Simulation summary

We ran optB86b-vdW+SOC on LuNi₄Au (space group No. 216) and found that its electronic DOS in a window of about ±0.2 eV centered on the Fermi energy is 1.105 states/eV per atom.
When Zr₂Ag₃ (space group No. 129) is calculated with MS-PBEl (remark: doubtful: it includes the strain energy of another functional's geometry), the E_f is -0.15 eV per atom.